At the DFT (r2SCAN) level, the (10-11) surface of Sn3Zr5Si [P63/mcm] (top layer half a layer of Zr2Si, then Sn) shows an azimuthally averaged tensile surface stress of 1.3 N/m.

At the r²SCAN with HSE06 band edges level, a Cr_Zn center in ZnCd2O3 [Imm2] (remark: further charges may be stable; Its formation energy is below zero at every Fermi level, so either the crystal takes up this defect in bulk, or a competing phase that would limit it isn't listed) shows a zero-phonon line for electron capture in charge state +3 of 0.96 eV, a lattice reorganization energy λ (e⁻ capture, initial q = +3) of 0.59 eV, an average phonon energy ⟨ħω⟩ for electron trapping at a defect of charge +3 of 74 meV, a Huang–Rhys factor (lower bound) for electron capture in the +3 charge state of 8.1 and a classical barrier for electron capture by multiphonon emission at a center of charge +3 of 0.05 eV.

According to hybrid DFT (HSE06), the (110) surface of Sn7TiO16 [Immm] (top layer 4 O, then 4 Sn, from the bulk band edges) has a CBM depth below vacuum of 5.9 eV.

At the DFT (r2SCAN) level, the (110) surface of quadruple perovskite Ti4Cu3CaO12 (top layer 2 O, then O, from the bulk band edges) shows an ionization potential of 6.3 eV.

According to r²SCAN with HSE06 band edges, N on O's site in K4B10O15(OH)4 [C2/c] (site 8f at 0.17 0.49 0.03) has an unpaired-electron count n_unp at a net charge of 0 of 1 and an unpaired-electron count n_unp at a net charge of -1 of 0.00.

At the hybrid DFT (HSE06) level, O vacancy in Ca2PtSnO6 [P21/c] (site 4e at 0.14 0.2 0.45) shows a (+2/+1) level relative to the valence band maximum of 0.25 eV, a (+2/+1) level's depth below the conduction band minimum of 2.50 eV, a (+1/0) level relative to the valence band maximum of 1.14 eV, a (+1/0) level's depth below the conduction band minimum of 1.61 eV, a (0/−1) level relative to the valence band maximum of 2.52 eV and a (0/−1) level's depth below the conduction band minimum of 0.24 eV.

At the DFT (r2SCAN) level, the (101) surface of Al2Sr3O6 [I4/mmm] (top layer AlO, then O) shows an outward relaxation of surface Al atoms relative to the slab center of -0.17 Å and an outward relaxation of surface O atoms relative to the slab center of 0.13 Å.

At the DFT (r2SCAN) level, β-NbBiO4 shows an energy above the convex hull of 8 meV per atom, an energy of cohesion of 5.64 eV per atom, a density of 7.36 g/cm³ and an energy of formation including the spin-orbit interaction of -2.215 eV per atom. Experiment gives NbBiO4 (phase not stated) a density of 7.297 g/cm³ (from XRD lattice parameters).